[r2SCAN] BiPbPd₂ [Cm]: theoretical E_g (with SOC) = 0.00 eV
[HSE06] InBiS₂ [P3m1]: theoretical E_g (with SOC) = 0.00 eV
[r2SCAN] NiRh₂Sb [Pmmn]: theoretical E_g (with SOC) = 0.00 eV
[r2SCAN] Pt3Cu2Al [Cmmm]: theoretical E_g (with SOC) = 0.00 eV